At the r²SCAN level, Cu$_2$Rh$_3$Y (P6/mmm) shows a computed band gap of 0.00 eV. According to r²SCAN+U, NiAg$_3$Na$_3$F$_8$ (R-3m) has a basal-plane hole effective mass of 16 m₀ and a hole effective mass along [001] of 6.9 m₀.